DFT results

r2SCAN run on alpha-CaF2, substitutional oxygen on the fluorine site, charge -1, Td symmetry, local vibrational mode: the only one, 3-fold degenerate finished: harmonic frequency ω = 481 1/cm, harmonic vibrational frequency ω calculated with the smaller number of displacements used for comparing DFT functionals = 483 1/cm, harmonic vibrational frequency with ¹⁸O substituted for ¹⁶O at the defect O atom = 464 1/cm
RPBE//rev-vdW-DF2 run on CH2CCHCCH adsorbed on Sc/Si-terminated ScSi(010) (axes c < a < b) (remark: the same calculation in rev-vdW-DF2 missed its lab check) finished: E_ads (negative if bound) = -2.30 eV, formation energy ΔE_f with respect to gaseous CH4 and H2 = 7.34 eV
PBEsol on HSE06 geometries run on alpha-Al2O3 in R-3c, rhombohedral, calcium–nitrogen defect pair (Ca_Al–N_O), charge +1, spin 1/2, about C1 symmetry, nucleus: Ca with 5 O at 2.09 to 2.50 Å and 1 N at 2.40 Å, part of the defect, 2.4 Å from the atom with the most spin (remark: this charge is never the stable one; the isotropic part lacks core polarization) finished: A_iso(⁴³Ca) = 0.72 MHz, anisotropic ⁴³Ca hyperfine constant b (A∥ = a + 2b) = -0.19 MHz
r²SCAN+rVV10 on r²SCAN geometries run on hydroxylated monoclinic HfO2(001), with 7.6 bridging OH per nm², then modified (OH replaced by F: 0.9 per nm²), recoil ejection of HfF from the surface, HfF with its shared ligands kicked outward normal to the surface, its Hf bonded to 5 surface O atoms and its F atoms making 1 bonds to surface Hf, Hf 1.75 Å under the uppermost atom, 1.06 nm², 0 K (remark: not checked against measurements) finished: energy cost of removing a neutral HfF group with both fragment and surface held rigid = 20.94 eV
PBEsol on HSE06 geometries run on wurtzite ZnO in P63mc, S on O's site next to a vacancy of Zn, charge -1, spin 1/2, about Cs symmetry, nucleus: O with 3 Zn at 1.90 Å, 2.99 Å from the atom with the most spin (remark: this charge is never the stable one) finished: ¹⁷O isotropic hyperfine coupling constant = -13.2 MHz, A_dip(¹⁷O) (A∥ = A_iso + 2A_dip) = -16.1 MHz, ¹⁷O nuclear quadrupole coupling e²Qq/h = 2.78 MHz, spin-up minus spin-down electron count in the atom's Voronoi cell = 0.105 electrons
r²SCAN+rVV10 run on pristine Cu(111), W atom (in C5O5W; bonded to 5 C, and to 2 Cu of the surface) of the adsorbed product of the step W(CO)6 → W(CO)5* + CO*, areal coverage of 1.14 per square nanometer (remark: the product may have lower forms) finished: shortest W–C bond length = 1.99 angstrom, largest bond length d(W–C) = 2.06 angstrom, minimum adsorbate–substrate bond length d(W–Cu) = 2.67 angstrom, maximum W–Cu bond distance to the substrate = 2.68 angstrom, height relative to the topmost heavy atom of the surface before adsorption = 2.3 angstrom
PBE0-D3(BJ)/SMD//B3LYP-D4 run on In-As bond oxidation in an aqueous medium with HO2⁻ as the oxidant (InAs represented by an In(OH)2(H2O)-AsH2 cluster), 3 further explicit waters, etchant at 1 mol/L, a second alternative to the lowest path found, multistep oxidation (remark: this method missed its lab check; the metal has fewer neighbors than in many solids, so may react far more easily than its film; the metal may hold too few waters; ωB97M-V's barriers on metals are below measured ones) finished: Gibbs free energy barrier at 25 °C (largest rise from the reactants or any preceding minimum) = 112.5 kJ/mol
r²SCAN on r²SCAN+rVV10 geometries run on bare, unpassivated (001) surface of the C54 polymorph of TiSi2, O atom (in C6O5W; bonded to C; O-C 1.15 Å; one of 2 alike) of reacted W(CO)6 (split into C6O5W (on Si and Ti) and O (on Si and Ti)), areal coverage of 0.64 per square nanometer (remark: the thin slab distorts; the surface is metastable, as it has a lower form; other products may be lower) finished: net Bader charge of the oxygen atom in the ground state = -1.14 e, range (max − min) of O 1s shifts over like atoms in the initial-state approximation = 0.08 eV
r2SCAN run on wurtzite GaN in P63mc, hexagonal, phosphorus–vacancy defect pair (P_N–V_Ga), charge -3, Cs symmetry, local vibrational mode: the 3rd highest of 3, in a phonon gap finished: fraction of the mode's kinetic energy localized on the defect's P atom = 0.50, kinetic energy distribution (KED) fraction for one gallium atom 2.25 Å from the defect's phosphorus = 0.15, mode KE fraction on one Ga at 2.23 Å from defect P (higher of 2 values) = 0.11, kinetic energy fraction of the mode localized on the smaller contributor of the 2 Ga neighbors at 2.23 Å from the defect P = 0.08, polar angle θ of the displacement relative to c (defect P) = 60 deg
r²SCAN+rVV10 run on t-Hf0.5Zr0.5O2 (110) slab in vacuum (P42/nmc, 6 cation layers), 1 O replaced (2 Cl for each) per 26 Å² surface cell per side, layer-by-layer Hf/Zr ordering, indices of the 3.6 × 3.6 × 5.2 Å bulk cell (remark: not checked against measurements; the film left that phase as it relaxed, and what it became depends on the search) finished: half the slab's total excess 2D stress along the 5.06 Å lattice vector (tensile positive) = -5.32 N/m, surface excess stress per side of the slab, at right angles to the 5.06 Å cell axis (negative if compressive) = -3.11 N/m, magnitude of the shear component of the excess stress per face along the 5.06 Å axis = 0.98 N/m
r2SCAN run on PtAl2 in Fm-3m, cubic, CaF2 prototype, tensile axis ∥ [210], all other σ_ij = 0 (remark: past the first instability in r2SCAN) finished: d_min(Al–Al) at peak stress (neighbor pairs of the unstrained lattice) = 2.66 angstrom, maximum Al-Al distance at maximum stress among pairs that are neighbors at zero strain = 3.89 angstrom, shortest Pt–Al bond length at peak stress among bonds present in the unstrained crystal = 2.56 angstrom, length of the longest original Pt–Al bond at the stress maximum = 2.92 angstrom
DD-RSH-CAM run on ZrSiO4 in I41/amd, tetragonal, substitutional platinum on the silicon site finished: shortest Pt–O bond length, q = -4 = 1.94 angstrom, displacement of Pt from the lattice site in charge state -4 = 0.88 angstrom